compound, system, method, remark, result
amorphous indium gallium oxide with an atomic In:Ga ratio of 2:1, "O atom (bonded to 2 In and 1 Ga; to 2 In and 2 Ga without the defect; 3.07 Å from the defect) at interstitial H (charge -1; as a hydroxyl; nearest metals Ga at 2.4 Å, In at 2.5 Å, In at 2.7 Å, In at 2.7 Å and In at 2.8 Å)", LAK on r²SCAN geometries, "such values missed their lab check; a learned potential made the glass; metals trap two of the electrons, and in HSE06 such forms are almost never as stable as charge +1", C_Q(¹⁷O) 3.75 MHz
amorphous oxide with a metal composition of In:Ga:Zn = 1:3:6, "O atom (bonded to 1 Ga and 3 Zn; 3.42 Å from the defect) at interstitial H (charge +1; as a hydroxyl; nearest metals Zn at 2.5 Å, Zn at 2.5 Å, Zn at 2.6 Å, Ga at 3.1 Å and In at 3.6 Å)", r2SCAN meta-GGA, "such values missed their lab check; a learned potential made the glass; includes a lasting rearrangement of the glass; the sign means little, as η is near 1", C_Q(¹⁷O) -2.45 MHz; η (EFG) 0.95
amorphous indium zinc oxide with an atomic In:Zn ratio of 1:2, "O atom (bonded to 1 In and 3 Zn; 2.70 Å from the defect) at an O vacancy holding one H (charge -1; as H on metal; the missing O was bonded to 2 In and 2 Zn; nearest metals Zn at 1.9 Å, In at 2.1 Å, In at 2.3 Å, Zn at 2.7 Å and Zn at 3.2 Å)", r2SCAN meta-GGA, "such values missed their lab check; a learned potential made the glass; it may ionize in a larger cell; metals trap two of the electrons, and in HSE06 such forms are almost never as stable as charge +1", C_Q(¹⁷O) -1.40 MHz; η (EFG) 0.59
amorphous gallium zinc oxide with an atomic Ga:Zn ratio of 1:2, "O atom (bonded to 2 Ga and 1 Zn at 1.85 to 1.93 Å), defect-free, quenched sample 6", HSE06 on r²SCAN geometries, such values missed their lab check; a learned potential made the glass, C_Q(¹⁷O) 2.81 MHz
amorphous oxide with a metal composition of In:Ga:Zn = 1:1:4, "O atom (bonded to 1 In and 3 Zn; 3.94 Å from the defect) at an O vacancy with one H 2.1 Å away (charge -1; as H on metal; the missing O was bonded to 1 Ga and 2 Zn; the metals nearest to the vacant site are Ga at 1.5 Å, Zn at 1.6 Å, Zn at 1.9 Å, Ga at 3.3 Å and Zn at 3.4 Å)", r2SCAN meta-GGA, "such values missed their lab check; a learned potential made the glass; it may ionize in a larger cell; metals trap two of the electrons, and in HSE06 such forms are almost never as stable as charge +1; the sign means little, as η is near 1", C_Q(¹⁷O) 2.28 MHz; η (EFG) 1
underdense amorphous InGaZnO4 of density 5.24 g/cm³, "O atom (bonded to 2 In and 2 Zn; 3.17 Å from the defect) at an O vacancy with one H 2.1 Å away (charge -1; as H on metal; the missing O was bonded to 2 Ga and 1 Zn; the metals nearest to the vacant site are Ga at 1.4 Å, Ga at 1.4 Å, Zn at 1.9 Å, Ga at 3.8 Å and In at 3.8 Å)", HSE06 on r²SCAN geometries, "such values missed their lab check; a learned potential made the glass; metals trap two of the electrons, and in HSE06 such forms are almost never as stable as charge +1", C_Q(¹⁷O) 2.50 MHz
amorphous gallium zinc oxide with an atomic Ga:Zn ratio of 2:1, "O atom (bonded to 2 Ga and 1 Zn; 3.09 Å from the defect) at an O vacancy holding one H (charge +1; as H on metal; the missing O was bonded to 2 Ga and 1 Zn; nearest metals Ga at 1.7 Å, Zn at 2.0 Å, Ga at 2.5 Å, Zn at 2.9 Å and Ga at 3.1 Å)", HSE06 on r²SCAN geometries, such values missed their lab check; a learned potential made the glass; includes a lasting rearrangement of the glass, C_Q(¹⁷O) 5.59 MHz
amorphous In-Zn oxide (In:Zn = 5:1), "O atom (bonded to 4 In; 3.84 Å from the defect) at an O vacancy (charge +2; the missing O was bonded to 4 In; nearest metals In at 2.3 Å, In at 2.7 Å, In at 2.7 Å, In at 2.9 Å and In at 3.5 Å)", r2SCAN meta-GGA, such values missed their lab check; a learned potential made the glass; includes a lasting rearrangement of the glass, C_Q(¹⁷O) 0.66 MHz; η (EFG) 0.40
amorphous oxide with a metal composition of In:Ga:Zn = 4:1:1, "O atom (bonded to 1 In, 1 Ga and 2 Zn at 1.90 to 2.16 Å), defect-free, quenched sample 6", HSE06 on r²SCAN geometries, such values missed their lab check; a learned potential made the glass, C_Q(¹⁷O) -3.28 MHz
amorphous indium gallium oxide with an atomic In:Ga ratio of 1:5, "O atom (bonded to 3 Ga; to 4 Ga without the defect; 2.08 Å from the defect) at an O vacancy (charge 0; the missing O was bonded to 3 Ga; nearest metals Ga at 1.7 Å, Ga at 2.2 Å, Ga at 2.2 Å, Ga at 3.4 Å and Ga at 3.5 Å)", LAK on r²SCAN geometries, such values missed their lab check; a learned potential made the glass; includes a lasting rearrangement of the glass, C_Q(¹⁷O) 5.07 MHz
amorphous oxide with a metal composition of In:Ga:Zn = 2:3:1, "O atom (bonded to 3 In and 1 Zn; 2.91 Å from the defect) at an O vacancy holding two H (charge +2; as one H on metal and a hydroxyl; the missing O was bonded to 1 In and 2 Ga; nearest metals Ga at 1.9 Å, In at 2.1 Å, Ga at 2.5 Å, In at 3.1 Å and Ga at 3.5 Å)", LAK on r²SCAN geometries, such values missed their lab check; a learned potential made the glass, C_Q(¹⁷O) -2.09 MHz
amorphous indium zinc oxide with an atomic In:Zn ratio of 2:1, "O atom (bonded to 3 In and 1 Zn; 3.48 Å from the defect) at interstitial H (charge -1; as a hydroxyl; nearest metals In at 2.5 Å, Zn at 2.5 Å, In at 2.6 Å, In at 2.7 Å and In at 3.0 Å)", HSE06 on r²SCAN geometries, "such values missed their lab check; a learned potential made the glass; it may ionize in a larger cell; metals trap two of the electrons, and in HSE06 such forms are almost never as stable as charge +1; the sign means little, as η is near 1", C_Q(¹⁷O) -2.98 MHz